orthorhombic PdTiSi2 (space group Pmn21), (001)-plane biaxial strain: -4.5%
functional: GGA-PBE
unit cell dimension a: 3.740 Å
length of lattice vector b: 5.609 Å
unit cell dimension c: 5.336 Å
density ρ: 6.245 g/cc
mean distance to the closest neighbouring atom: 2.471 Å
shortest Ti nearest-neighbour distance: 2.522 Å

rhombohedral SnMn3N (space group R-3m), +2.4% (0001) biaxial strain, out-of-plane dimension fixed
functional: GGA-PBE
magnetic moment per atom: 0.0 μB/atom
experiment: unstrained SnMn3N (perovskite, Pm-3m): saturation moment per atom 0.396 μB (ferromagnetic, per Mn atom)